Computed values

non-crystalline Ga$_{2}$O$_{3}$, Ga atom (bonded to 5 O at 1.87 to 2.03 Å) (the lower in coupling of 2 such), defect-free, melt-quenched sample 7 | LAK on r2SCAN geometries (remark: such values missed their lab check; a learned potential made the glass) | C_Q (e²qQ/h) of ⁷¹Ga: -15.1 MHz
amorphous Ga-Zn oxide (Ga:Zn = 5:1), Ga atom (with a share of the trapped electrons; neighbours O at 1.82, 1.85, 1.90 and 1.91 Å; nearest metal Ga at 2.80 Å; 2.4 Å from the defect) at an O vacancy (charge 0; the missing O was bonded to 3 Ga; nearest metals Ga at 1.5 Å, Ga at 1.8 Å, Ga at 2.4 Å, Zn at 3.2 Å and Ga at 3.5 Å) | LAK on r2SCAN geometries (remark: such values missed their lab check; a learned potential made the glass; the sign means little, as η is near 1) | C_Q (e²qQ/h) of ⁷¹Ga: 17.5 MHz | η (EFG): 0.93
amorphous GaZnO_x (Ga/Zn = 2/1), Ga atom (bonded to 4 O; 3.02 Å from the defect) at an O vacancy holding one H (charge +1; as H on metal; the missing O was bonded to 3 Ga; nearest metals Ga at 1.7 Å, Ga at 2.1 Å, Ga at 3.0 Å, Ga at 3.0 Å and Zn at 3.1 Å) | LAK on r2SCAN geometries (remark: such values missed their lab check; a learned potential made the glass) | C_Q (e²qQ/h) of ⁷¹Ga: -13.8 MHz
amorphous GaZnO_x (Ga/Zn = 1/1), Ga atom (bonded to 4 O at 1.80 to 1.88 Å), defect-free, melt-quenched sample 4 | LAK on r2SCAN geometries (remark: such values missed their lab check; a learned potential made the glass; the sign means little, as η is near 1) | C_Q (e²qQ/h) of ⁷¹Ga: -9.8 MHz
amorphous InGaO_x (In/Ga = 1/5), Ga atom (bonded to 4 O at 1.82 to 1.95 Å), defect-free, melt-quenched sample 8 | r2SCAN with semicore states (remark: such values missed their lab check; a learned potential made the glass; the sign means little, as η is near 1) | C_Q (e²qQ/h) of ⁷¹Ga: 24.0 MHz